## trigonal MgCdZnS₃ (space group P3m1, No. 156)
GGA-PBE results
calculated band gap Eg: 1.6 eV

## rhombohedral ordered PbZr₀.₅Ti₀.₅O₃ (space group R3m, No. 160)
GW (G0W0@PBE) results
calculated band gap Eg: 3.9 eV

## tetragonal ordered Si₀.₂₅Ge₀.₇₅ (space group P4̄m2, No. 115), under biaxial strain of +3.6% in the (001) plane
WC results
calculated band gap Eg: 0.0 eV

## ordered Cd₀.₅Zn₀.₅F₂, ultrathin sheet, uniaxially strained by +3.6% along a shortest lattice vector, transverse dimensions unchanged
LAK results
calculated band gap Eg: 4.6 eV